{"formula": "SrInP", "sg": "No. 62", "xc": "r²SCAN", "volume [Å³ per atom]": 27.8}
{"formula": "Ni3Pt", "sg": "No. 194", "xc": "r²SCAN", "volume [Å³ per atom]": 11.9}
{"formula": "SnBi2As", "sg": "No. 12", "xc": "optPBE-vdW", "volume [Å³ per atom]": 30.4}
{"formula": "In3Bi3Te5Se", "sg": "Cm", "xc": "HSE06", "volume [Å³ per atom]": 34.3}
{"formula": "WTe3", "sg": "No. 11", "xc": "r2SCAN+rVV10", "volume [Å³ per atom]": 25.8}
{"formula": "tetragonal CsAuBr3 perovskite", "xc": "r²SCAN", "volume [Å³ per atom]": 34.9}
{"formula": "Li3CuAgO4", "sg": "No. 8", "xc": "AM05", "volume [Å³ per atom]": 10.4}
{"formula": "BiSbS3", "sg": "No. 12", "xc": "rev-vdW-DF2", "volume [Å³ per atom]": 24.9}
{"formula": "LuTeH", "sg": "No. 187", "xc": "HSE06", "volume [Å³ per atom]": 18.4}
{"formula": "Ca2ZnNSb", "sg": "No. 123", "xc": "PET-OMAD-S (machine-learned potential)", "volume [Å³ per atom]": 19.4}
{"formula": "Be2Zr", "sg": "No. 191", "xc": "PET-OMAD-S (machine-learned potential)", "volume [Å³ per atom]": 13.4}
{"formula": "BaCu2Al", "sg": "No. 166", "xc": "PET-OMAD-S (machine-learned potential)", "volume [Å³ per atom]": 22.4}
{"formula": "BeHg3TeS3", "sg": "No. 38", "xc": "GGA-PBEsol", "volume [Å³ per atom]": 24.4}
{"formula": "AgCu2PSe4", "sg": "No. 121", "xc": "GGA-PBEsol", "volume [Å³ per atom]": 21.3}
{"formula": "Ba2CdB2O6", "sg": "No. 12", "xc": "GGA-PBEsol", "volume [Å³ per atom]": 13.4}
{"formula": "Y6AsN2S2", "sg": "No. 12", "xc": "SevenNet-0 (machine-learned potential)", "volume [Å³ per atom]": 20.6}